Calculated properties

Crystal; Space group; Case; Method; Result
fcc Ir; Fm-3m; -; LDA; "DOS within ~0.2 eV of EF 0.896 states/eV per atom; average Fermi velocity 8.038 10⁵ m/s"
Ti₂PdNiSi₄; Pm; uniaxial [001] strain of +3.6%; PBEsol; "length of lattice vector a 4.659 angstrom; b 3.678 angstrom; lattice parameter c 6.536 angstrom; density ρ 5.537 g/cm3; ⟨dNN⟩ 2.408 angstrom; minimum first-shell distance around Si 2.393 angstrom"
Au₂CuSn; P2₁/m; -; PBEsol; DOS within ~0.2 eV of EF 0.283 states/eV per atom
Sn₂ZnO₃; Cmm2; under an applied pressure of 3 GPa; r2SCAN+D3(BJ); "length of lattice vector a 5.324 angstrom; b 15.98 angstrom; lattice parameter c 4.390 angstrom; density ρ 6.238 g/cm3; ⟨dNN⟩ 2.059 angstrom; minimum first-shell distance around Sn 2.183 angstrom"